We ran DFT-PBEsol on ordered In0.5Al0.5As (space group P3m1) and found that its atomic volume is 25.4 Å³ per atom.
We ran TM on ordered Ta0.5Nb0.5Ir3 (space group P-6m2) (+4.5% (0001) biaxial strain) and found that its atomic volume is 15.7 Å³ per atom.
We ran DFT-r2SCAN on Sc2In3AlN6 (space group P3m1) (+3.6% (0001) biaxial strain) and found that its atomic volume is 12.2 Å³ per atom.
We ran MACE-MPA-0 (machine-learned potential) on WMnFeGa (space group P4222) (P = 5 GPa) and found that its atomic volume is 12.7 Å³ per atom.
When La3LuSc2O9 (space group P3m1) is calculated with DFT-HSE06, the atomic volume is 14.0 Å³ per atom.
We ran DFT (LDA) on CoGaGe (space group P4/nmm) (-2.4% (001) biaxial strain) (remark: doubtful) and found that its atomic volume is 13.2 Å³ per atom.
We ran DFT-PBEsol on Lu2TeS (space group R3m) and found that its atomic volume is 22.1 Å³ per atom.
When Pb4ZnSe4Te (space group P3m1) is calculated with DFT-PBEsol, the atomic volume is 28.9 Å³ per atom.
We ran OFR2 on YTi2N3 (space group I4/mmm) and found that its atomic volume is 11.1 Å³ per atom.
When Rb3K3Cd6AsP5 (space group P31m) is calculated with PET-OMat-S (machine-learned potential), the atomic volume is 30.5 Å³ per atom.
When YV2Al4 (space group I4/mmm) is calculated with SOGGA, the atomic volume is 16.4 Å³ per atom.
When CrCo8 (space group I4/mmm) is calculated with DFT-PBEsol (remark: doubtful), the atomic volume is 10.4 Å³ per atom.